Calculations on an In dangling bond (backed by two As and one O) near the interface of Al2O3 on In-terminated InAs(001) (0.5 Å into the InAs from interface 2, the lower cation-terminated (001) face of InAs against Al2O3) with HISS (remark: one site in one model; one charge is only metastable; a nearby site is lower; a lower state of another sort isn't counted; the same calculation in HSE06 failed its lab check on Si and SiC) yield an ε(+1/0) − E_VBM, InAs of 1.22 eV.